* hydroxylated cubic bixbyite In$_{2}$O$_{3}$(111) (3.4 bridging OH/nm²), surface In atom (bonded to 5 O, and to S of the adsorbate; 1.6 Å below the adsorbate-free surface's top heavy atom) beside reacted EtSH (split into C2H5S (on In) and H (on O)), areal coverage of 0.56 per square nanometer: r²SCAN+rVV10 (remark: other products may be lower) smallest bonded In–O distance 2.10 Å, maximum bond distance r$_{max}$(In–O) 2.39 Å, In–S bond length to the adsorbate 2.53 Å
* the gas-phase reaction BiH2(hmds) → BiH2 + hmds, hmds: bis(trimethylsilyl)amido: ωB97M(2)//PBE0-D3(BJ) (remark: not checked against measurements) enthalpy of bond dissociation at 298 K 249.1 kJ/mol
* gas-phase reaction PH2F → PH + HF: PBE0-D3(BJ) (remark: not checked against measurements; the products need a change of spin) single-step enthalpy barrier at 298 K 304.3 kJ/mol, entropy of activation at 298 K and 1 bar (one step) 12 J/(mol K)
* C [#227], ordered Ga-for-C substitution (1 per 16 C sites), charge-neutral C$_{15}$Ga cell with F$\bar{4}$3m symmetry, sheared on the (111) plane in the [11$\bar{2}$] direction, remaining stresses relaxed to zero: HSE06 on r²SCAN geometries (remark: on a coarse k-mesh that may miss the band edges) bandgap between the highest occupied and lowest unoccupied states at the maximum of the r2SCAN stress–strain curve (zero if the guest species contributes free carriers) 0.00 eV